(Mg, Sn)-codoped AlN in the rocksalt structure (25% and 25% of cation sites, respectively), zero pressure, one Al24Mg12Sn12N48 SQS
functional: r2SCAN
remark: the same calculation in r2SCAN+rVV10 missed its lab check
energy relative to the wurtzite phase: 277.7 meV per formula unit

cation-deficient rocksalt Zn0.67Mg0.33O with 4.17% Zr and 4.17% compensating vacancies on the cation sublattice, zero pressure, one Zn28Mg16Zr2O48 SQS
functional: r2SCAN
remark: the same calculation in r2SCAN+rVV10 missed its lab check
energy relative to the wurtzite phase: 9.8 meV per formula unit

zinc blende Al0.75Sc0.25N with C on 2.08% of the anion sites and O on 2.08% of the anion sites, zero pressure, one Al36Sc12CN46O SQS
functional: r2SCAN
remark: not checked against measurements
energy relative to the wurtzite phase: 106.0 meV per formula unit

rock salt Al0.75Sc0.25N with Mg on 2.08% of the cation sites and Zr on 2.08% of the cation sites, stress-free, one quasi-random Al34Sc12ZrMgN48 cell
functional: PBEsol
remark: the same calculation in r2SCAN+rVV10 missed its lab check
energy relative to the wurtzite phase: 67.6 meV per formula unit

zinc blende Al0.75Sc0.25N with Mg on 8.33% of the cation sites and Si on 8.33% of the cation sites, stress-free, one quasi-random Al28Sc12Si4Mg4N48 cell
functional: r2SCAN
remark: not checked against measurements
energy relative to the wurtzite phase: 111.6 meV per formula unit

B3-type GaN with cation-site occupancies of 8.33% Ca and 4.17% Nb, zero pressure, one Ga42Ca4Nb2N48 SQS
functional: LDA
remark: not checked against measurements
energy relative to the wurtzite phase: 63.4 meV per formula unit

h-BN-like AlN with 4.17% Nd substitution on the cation sublattice, layers constrained to be planar, zero pressure, one Al46Nd2N48 SQS
functional: r2SCAN+rVV10
remark: not checked against measurements
energy relative to the wurtzite phase: 253.0 meV per formula unit

B3-type GaN with cation-site occupancies of 25% Zn and 8.33% Mo, zero pressure, one Ga32Zn12Mo4N48 SQS
functional: r2SCAN
remark: not checked against measurements; an electronic state is unsure; a structure has almost no gap, so the k-mesh may be too coarse
energy relative to the wurtzite phase: -33.7 meV per formula unit

B3-type GaN with cation-site occupancies of 12.5% Mg and 12.5% Ge, zero pressure, one Ga36Mg6Ge6N48 SQS
functional: r2SCAN+rVV10
remark: not checked against measurements
energy relative to the wurtzite phase: -10.5 meV per formula unit

layered hexagonal (held flat) Al0.67Sc0.33N with Zn on 2.08% of the cation sites and O on 2.08% of the anion sites, stress-free, one quasi-random Al31Sc16ZnN47O cell
functional: PBEsol
remark: not checked against measurements
energy relative to the wurtzite phase: 41.3 meV per formula unit

flat-held layered hexagonal Zn0.67Mg0.33O containing S substituents on 4.17% of anion sites, zero pressure, one Zn32Mg16O46S2 SQS
functional: r2SCAN
remark: not checked against measurements
energy relative to the wurtzite phase: 78.9 meV per formula unit

zinc blende ZnS doped with 25% Mg on the cation sites, zero pressure, one Zn36Mg12S48 SQS
functional: PBEsol
remark: not checked against measurements
energy relative to the wurtzite phase: 0.5 meV per formula unit

(In, Lu)-codoped AlN in the rocksalt structure (8.33% and 8.33% of cation sites, respectively), zero pressure, one Al40In4Lu4N48 SQS
functional: r2SCAN+rVV10
remark: this method missed its lab check
energy relative to the wurtzite phase: 382.6 meV per formula unit

planar-constrained layered hexagonal phase of Al0.67Sc0.33N with 8.33% of the cations replaced by Ti and 8.33% of the anions by C, zero pressure, one Al28Sc16Ti4C4N44 SQS
functional: HSE06 on r2SCAN+rVV10 geometries
remark: not checked against measurements
energy relative to the wurtzite phase: 59.7 meV per formula unit

h-BN-like ZnS with 16.7% Ca substitution on the cation sublattice, layers constrained to be planar, zero pressure, one Zn40Ca8S48 SQS
functional: LDA
remark: not checked against measurements
energy relative to the wurtzite phase: 239.1 meV per formula unit

flat-held layered hexagonal Al0.67Sc0.33N containing As substituents on 2.08% of anion sites, zero pressure, one Al32Sc16N47As SQS
functional: LDA
remark: not checked against measurements
energy relative to the wurtzite phase: 83.3 meV per formula unit

rock salt Al0.75Sc0.25N with C on 4.17% of the anion sites and O on 4.17% of the anion sites, zero pressure, one Al36Sc12C2N44O2 SQS
functional: r2SCAN+rVV10
remark: this method missed its lab check
energy relative to the wurtzite phase: 175.3 meV per formula unit

rock salt Al0.67Sc0.33N with P on 4.17% of the anion sites, zero pressure, one Al32Sc16P2N46 SQS
functional: LDA
remark: the same calculation in r2SCAN+rVV10 missed its lab check
energy relative to the wurtzite phase: 79.1 meV per formula unit

zincblende Al0.67Sc0.33N containing substitutional Si (4.17 at.%, cation basis) and C (4.17 at.%, anion basis), zero pressure, one Al30Sc16Si2C2N46 SQS
functional: HSE06 on r2SCAN+rVV10 geometries
remark: not checked against measurements
energy relative to the wurtzite phase: 106.4 meV per formula unit

Si/C co-substituted B1-Al0.67Sc0.33N (Si on 2.08% of cation sites, C on 2.08% of anion sites), zero pressure, one Al31Sc16SiCN47 SQS
functional: PBEsol
remark: the same calculation in r2SCAN+rVV10 missed its lab check
energy relative to the wurtzite phase: 49.3 meV per formula unit

(Li, Ga)-codoped ZnO in the rocksalt structure (25% and 25% of cation sites, respectively), zero pressure, one Zn24Li12Ga12O48 SQS
functional: LDA
remark: the same calculation in r2SCAN+rVV10 missed its lab check
energy relative to the wurtzite phase: 23.0 meV per formula unit

B3-type AlN with cation-site occupancies of 8.33% Ga and 8.33% La, zero pressure, one Al40Ga4La4N48 SQS
functional: HSE06 on r2SCAN+rVV10 geometries
remark: not checked against measurements
energy relative to the wurtzite phase: 48.8 meV per formula unit

B3-type AlN with cation-site occupancies of 4.17% Sr and 4.17% Zr, zero pressure, one Al44Sr2Zr2N48 SQS
functional: r2SCAN+rVV10
remark: not checked against measurements
energy relative to the wurtzite phase: 74.4 meV per formula unit

zb AlN with 8.33% anion substitution by As, variable-cell relaxation to zero stress, Al48N44As4 supercell
functional: PBEsol
remark: not checked against measurements
energy relative to the wurtzite phase: 40.8 meV per formula unit